First-principles data

With r2SCAN, we obtain for CaGdRu2O6 [Pmn21] a magnetization M of 0.40 μB/atom.

Calculations on Bi₃O₄Cl [P4/mmm] with r2SCAN+rVV10 yield a magnetization M of 0.00 μB/atom.

Calculations on MnCl2 [Cm] with PBE yield a magnetization M of 0.00 μB/atom.

With r2SCAN, we obtain for RuTlO₃ [R3̄] a magnetization M of 0.00 μB/atom.

Calculations on Mn₃CaGe₄O₁₂ [Im3̄] with r2SCAN yield a magnetization M of 0.00 μB/atom.

Calculations on KSi₂BS₆ [P1] with r2SCAN yield a magnetization M of 0.00 μB/atom.

Calculations on PdNiRb₂F₆ [P6₃/mmc] with r2SCAN+U yield a magnetization M of 0.00 μB/atom.

Calculations on Fe₂Cu₂La₄O₁₁ [Pm] with r2SCAN+rVV10 yield a magnetization M of 0.00 μB/atom.